Crystal  System  Functional  Remark  Result
pair of neutral Ar and Zr atoms in vacuum  lowest potential curve found, separated-atom asymptote set to zero  scalar-relativistic r2SCAN  not checked against measurements; r2SCAN's free Zr atom has a configuration that isn't the lowest in CCSD(T)  pair interaction energy at an interatomic distance of 1.6 Å 14.07 eV; pair interaction energy at an interatomic distance of 1.8 Å 6.647 eV; pair interaction energy at an interatomic distance of 2 Å 3.103 eV; pair interaction energy at an interatomic distance of 2.2 Å 1.365 eV; pair interaction energy at an interatomic distance of 2.4 Å 0.556 eV; pair interaction energy at an interatomic distance of 2.6 Å 0.209 eV
Mo(OH)⁻ formation through loss of neutral OH in DEA to gaseous Mo(OH)2  -  ωB97M-V//ωB97X-D3(BJ)  not checked against measurements  minimum energy thermochemically required for the reaction at 0 K 3.53 eV
α-cristobalite SiO2(101) with 4.9 single silanols per nm²  C atom (in a molecule with no bond to the surface; bonded to 3 C) of intact adsorbed benzaldehyde, coverage 0.61 per nm²  r2SCAN ΔSCF on r2SCAN+rVV10 geometries  not checked against measurements  core-level C 1s binding-energy shift (relative to C bonded to 3 C in gaseous benzaldehyde) 0.05 eV; initial-state part of the C 1s shift (relative to C bonded to 3 C in gaseous benzaldehyde) 0.66 eV; final-state (screening) part of the C 1s shift (relative to C bonded to 3 C in gaseous benzaldehyde) -0.61 eV
non-crystalline In–Ga–Zn oxide with [In]:[Ga]:[Zn] = 4:2:3  O atom (bonded to 1 In, 1 Ga and 2 Zn at 1.87 to 2.20 Å), non-defective cell, melt-quench realization 4  r²SCAN  such values missed their lab check; a learned potential made the glass; the sign means little, as η is near 1  electric quadrupole coupling constant C_Q of the O-17 nucleus -2.13 MHz; quadrupolar asymmetry parameter η_Q 0.98